First-principles data

PBEsol predicts that InAlN2 (space group P-4m2, No. 115) (constrained to the ScInN2 lattice) has a lowest optical phonon at the zone centre (negative if imaginary) of 194.8 cm⁻¹.
PET-OMat-S (machine-learned potential) gives Al4P3As (space group Amm2, No. 38) a lowest optical phonon at the zone centre (negative if imaginary) of 81.61 cm⁻¹.
PET-MAD-S 1.6 (machine-learned potential) gives AlGaSb2 (space group R3m, No. 160) (ε_biax = +1% in the (0001) plane) a lowest optical phonon at the zone centre (negative if imaginary) of 45.57 cm⁻¹.
PET-OMat-S (machine-learned potential) predicts that wurtzite GaN ((0001) in-plane biaxial strain of +1.5%, no out-of-plane cell relaxation) has a lowest optical phonon at the zone centre (negative if imaginary) of 148.3 cm⁻¹.
PBEsol predicts that AlGaIn2Se6 (space group P-6m2, No. 187) has a lowest optical phonon at the zone centre (negative if imaginary) of -121.7 cm⁻¹.
PBE gives Y2O3 (space group R-3c, No. 167) (ε_biax = -0.75% in the (0001) plane) a lowest optical phonon at the zone centre (negative if imaginary) of 144.2 cm⁻¹, a mean electronic relative permittivity of 4.133, a long-wavelength refractive index (mean over directions) of 2.033 and a birefringence (extraordinary less ordinary index) of -0.052. In experiments on unstrained Y2O3 (Ia-3), the electronic permittivity is 3.7 (square of refractive index) and the refractive index is 1.92 (mean index).
PBE predicts that a free-standing 2D crystal of ZnCdCl4 (in-plane strain: +1%, biaxial) has a lowest optical phonon at the zone centre (negative if imaginary) of 53.88 cm⁻¹.
PET-MAD-S 1.6 (machine-learned potential) gives WNbSi4 (space group F222, No. 22) a lowest optical phonon at the zone centre (negative if imaginary) of 181.6 cm⁻¹.
rigid-ion Morse (force field) predicts that TiSnBa2O6 (space group Fm-3m, No. 225) ((001) in-plane biaxial strain of +2%, no out-of-plane cell relaxation) has a lowest optical phonon at the zone centre (negative if imaginary) of 117.0 cm⁻¹.
r²SCAN+SOC predicts that ZnSnSb2 (space group P-4m2) has a lowest optical phonon at the zone centre (negative if imaginary) of 47.68 cm⁻¹.
PBE predicts that CdMg2PAs (space group P3m1, No. 156) has a lowest optical phonon at the zone centre (negative if imaginary) of 105.9 cm⁻¹.
PBE predicts that ScGaN2 (space group P3m1, No. 156) has a lowest optical phonon at the zone centre (negative if imaginary) of 143.6 cm⁻¹.
PBEsol predicts that a sheet of ZrTe2 (+1% uniaxial strain along a shortest lattice vector, other dimensions held) has a lowest optical phonon at the zone centre (negative if imaginary) of 96.81 cm⁻¹.
MACE-MPA-0 (machine-learned potential) predicts that NbTaLi2O6 (space group Fm-3m, No. 225) has a lowest optical phonon at the zone centre (negative if imaginary) of -255.2 cm⁻¹.
PET-OMat-S (machine-learned potential) predicts that NiRu2Ir (space group P-6m2, No. 187) has a lowest optical phonon at the zone centre (negative if imaginary) of 122.2 cm⁻¹.
PBEsol gives A15 V3Si (space group Pm-3n) a lowest optical phonon at the zone centre (negative if imaginary) of 95.71 cm⁻¹.
PBE predicts that InS (space group Pnnm, No. 58) (ε_biax = +1.2% in the (100) plane) has a lowest optical phonon at the zone centre (negative if imaginary) of 42.05 cm⁻¹.
LDA predicts that AgNaSe (space group P4/nmm, No. 129) (ε_biax = +0.75% in the (001) plane) has a lowest optical phonon at the zone centre (negative if imaginary) of 57.37 cm⁻¹.
SevenNet-0 (machine-learned potential) gives Sn2Cu3Ag3 (space group Pm, No. 6) a lowest optical phonon at the zone centre (negative if imaginary) of 45.07 cm⁻¹.
PBE gives rock-salt HfN (ε_biax = -1.5% in the (001) plane) a lowest optical phonon at the zone centre (negative if imaginary) of 454.1 cm⁻¹.
MACE-MPA-0 (machine-learned potential) gives Si2CO6 (space group C2) a lowest optical phonon at the zone centre (negative if imaginary) of 132.6 cm⁻¹.
PET-OMat-S (machine-learned potential) predicts that W4Ni3 (space group Fmm2) has a lowest optical phonon at the zone centre (negative if imaginary) of 44.05 cm⁻¹.
SevenNet-l3i5 (machine-learned potential) gives Sn2GeSi5 (space group P3m1) a lowest optical phonon at the zone centre (negative if imaginary) of 29.49 cm⁻¹.
PET-MAD-S 1.6 (machine-learned potential) predicts that CdB4Sn (space group Pmmm) (remark: doubtful: it relaxed to a cell whose proportions differ from the given one's by over 8%) has a lowest optical phonon at the zone centre (negative if imaginary) of -81.01 cm⁻¹.